1. Cs2RbAg2Br7 (space group I4/mmm): r2SCAN+rVV10 number of electrons in occupied 5p states per Cs atom 6.0, band center ε_5p − EF of occupied Cs states -7.23 eV, number of electrons in occupied 4p states per Rb atom 6.0, band center ε_4p − EF of occupied Rb states -9.81 eV, number of electrons in occupied 4d states per Ag atom 9.6, band center ε_4d − EF of occupied Ag states -3.75 eV
2. Cs5PuO6 (space group C2/m, no. 12): r2SCAN+U number of electrons in occupied 2p states per O atom 4.8, normalized first moment of the occupied O 2p projected density of states about the VBM -1.39 eV